When one N2 molecule in organosilicate glass (SiCOH) with CH3/Si = 1 (Si<sub>22</sub>C<sub>22</sub>O<sub>33</sub>H<sub>66</sub> model) (deepest energy well in a single cell, centered 2.16 Å from the closest atom of the undisturbed matrix, with a closest contact of 2.58 Å between N and H) is calculated with r2SCAN on r2SCAN+rVV10 geometries (remark: not checked against measurements; the glass is a bond-switching model), the solution energy E<sub>sol</sub> (gas-phase reference, negative = bound) is 0.04 eV.

When the aqueous equilibrium [Cu(H2O)4]⁺ + C6H4N3⁻ ⇌ [Cu(C6H4N3)(H2O)] + 3 H2O (ligand, in any protonation state: benzotriazole) is calculated with PBE0-D3(BJ)/SMD//B3LYP-D4 with 12 explicit outer waters (remark: the same calculation in ωB97M-V/SMD missed its lab check; the method's mean absolute error on like measurements is 2.2 log units), the log K for binding at 25 °C is 9.9.

When a Zn atom (bonded to 4 O at 1.92 to 2.09 Å) in InGaZnO<sub>4</sub> (amorphous, low density, 5.53 g/cm³) (non-defective cell, melt-quench realization 3) is calculated with LAK on r2SCAN geometries (remark: such values missed their lab check; a learned potential made the glass), the ⁶⁷Zn quadrupolar coupling constant C_Q is 23.1 MHz.

When Pca2₁ ZrO<sub>2</sub> with 3.12% Cd on cation sites, compensated by vacancies on 1.56% of O sites (relaxed lattice parameters and positions (zero stress), one Zr<sub>31</sub>CdO<sub>63</sub> SQS, no configurational averaging) is calculated with DFT-LDA (remark: not checked against measurements), the isotropic aggregate bulk modulus, (K<sub>V</sub> + K<sub>R</sub>)/2 is 219 GPa and the shear modulus (Voigt–Reuss–Hill average) is 102 GPa.

When the reaction C<sub>2</sub>H<sub>3</sub>F(g) → C<sub>2</sub>H<sub>3</sub>(g) + F(g) (parent molecule: fluoroethylene) is calculated with PBE0-D3(BJ)//ωB97X-D3(BJ) (remark: not checked against measurements), the energy required to break the bond at T = 0 K is 5.24 eV.

When the reaction [C6H4N3]* + MoO2Cl2 → Cl* + [C6H4N3]MoO2Cl at a full inhibitor layer of benzotriazole (bound by benzotriazole + NH2* → C6H4N3* + NH3; 3.4 per nm²) on amorphous Si<sub>3</sub>N<sub>4</sub> with surface densities of 4.3 NH<sub>2</sub> and 4.3 NH per nm² (1.16 nm² supercell, gas pressure 10 Pa) is calculated with transition-state theory on optB88-vdW//r2SCAN+rVV10 (remark: not checked against measurements; an unconfirmed saddle; its edge-sharing tetrahedra may be unusually reactive; one patch of a glass that a learned potential made; the slab has a lower form; with estimated vibrations), the log10 of the net rate per site in s⁻¹ at 250 °C, ignoring competing reactions is -6.6, the log10 of the net rate per site in s⁻¹ at 400 °C, ignoring competing reactions is -5.3 and the log10 of the net rate per site in s⁻¹ at 550 °C, ignoring competing reactions is -4.4.

We ran CCSD(T)//ωB97X-D3(BJ) on the loss of CO from W(CO)<sub>2</sub>(NO) to give W(CO)(NO) in the gas phase (remark: not checked against measurements; some of this molecule's thresholds have a large triples correction; spin-contaminated) and found that its energy required to break the bond at T = 0 K is 1.83 eV.

We ran PBE0-D3(BJ)/SMD//B3LYP-D4 on the aqueous cleavage of the Si-N bond of Si(OH)2-NH in the ring Si(OH)2NH(SiH2NH)3 (a cluster model of silicon nitride) by F⁻ (with 3 extra explicit water molecules and 1 M etchant, via an associative route) (remark: this method missed its lab check; the change with temperature is unreliable; ωB97M-V's Si-N barriers are far below those from measured etch rates) and found that its lg(k/s⁻¹) per bond from Eyring theory at 80 °C and c(etchant) = 1 mol/L is -0.4.

We ran HSE06 hybrid DFT on one excess H2O in molecular or dissociated (2 OH) form in a-InGaZnO (In/Ga/Zn = 4/1/1) (at a site beside a void where it rests at charge 0 as two hydroxyls, with O bonded to Zn at 2.08 Å, In at 2.26 Å, In at 2.26 Å, and O bonded to In at 2.09 Å, In at 2.17 Å) (remark: a learned potential made the glass; not checked against measurements, and a related check on crystals missed; one site in one model) and found that its energy of the hydroxyl pair with respect to the undissociated molecule is -0.44 eV.

We ran HSE06 on r2SCAN geometries on Sn-doped SiGe (F-43m, 3.7×10²⁰ cm⁻³, 1.56% of Ge sites substituted) (long-range-ordered alloy, regularly spaced neutral dopants, constrained to the pristine r2SCAN cell, no SO coupling) (remark: not checked against measurements) and found that its energy of the L valley above the CBM (undoped) is 0.427 eV and its doping-induced change in the conduction valley offset E<sub>L</sub> − E<sub>c</sub> is 0.002 eV.

We ran HISS on a Zr–H defect pair (Zr<sub>Hf</sub>–H<sub>i</sub>) in monoclinic HfO<sub>2</sub> [P2<sub>1</sub>/c, monoclinic] (net magnetization 1 μB (q = 0), 0 μB (q = -1), metastable geometry for q = 0) (remark: one charge is never the lowest (negative U)) and found that its configuration coordinate displacement ΔQ for the 0/-1 transition is 3.25 amu^½ Å and its largest single-atom relaxation between charge states 0 and -1 is 0.62 Å.

When the reaction CNH* → NH* + C* on Al/Ir-terminated IrAl(110) is calculated with harmonic transition-state theory on rev-vdW-DF2 (remark: this method missed its lab check on barriers), the log10 of the forward rate constant in s⁻¹ at 200 °C is -9.3, the log10 of the forward rate constant in s⁻¹ at 300 °C is -5.7, the log10 of the forward rate constant in s⁻¹ at 400 °C is -3.2 and the common logarithm of the rate constant of the back reaction in s⁻¹ per site, at 300 °C and unit coverages is 3.0.

When a free-standing (101) slab of tetragonal (P42/nmc) ZrO<sub>2</sub> with 6 cation layers (indexed on a 3.6 × 3.6 × 5.2 Å cell, bare, doped with 1 Al for Zr and 1 interstitial H per 45 Å² cell, dopants in the second cation layer) is calculated with r2SCAN+rVV10 (remark: not checked against measurements), the ΔE<sub>sol</sub>(Al) (corundum + H<sub>2</sub>O in, monoclinic ZrO<sub>2</sub> out) is 0.762 eV per Al and the vacuum-level offset of the doped film minus that of the undoped film (dopant-side face relative to the opposite face) is -0.26 eV.

We ran r2SCAN+rVV10 on a single Ir adatom on W(100) (remark: the slab's magnetism may be an artefact) and found that its ΔE<sub>ex</sub> (exchange with a surface atom) is 0.523 eV.

We ran RPBE//rev-vdW-DF2 on an adlayer of PhMe on Mo(110) (supercell area of 1.12 nm²) (remark: not checked against measurements) and found that its E<sub>ads</sub> per adsorbate at 0.9 nm⁻² (average, negative = bound) is -0.81 eV, its E<sub>ads</sub> per adsorbate at 1.8 nm⁻² (average, negative = bound) is -0.64 eV and its E<sub>ads</sub> per adsorbate at 2.7 nm⁻² (average, negative = bound) is 0.09 eV.

We ran transition-state theory on r2SCAN+rVV10 on the reaction Ge2H6(g) → GeH3* + GeH3* (dissociative adsorption; GeH3 goes to the Ga atom and GeH3 to the Si atom) at the two atoms of one dimer (bare Si and bare Ga) on otherwise H-covered Si(001)-2×1 (2.36 nm² cell) (remark: this method missed its lab check on barriers) and found that its lg(k/s⁻¹), adsorbed state → TS, at 800 °C is 10.0 and its lg(k/s⁻¹), adsorbed state → TS, at 1000 °C is 10.5.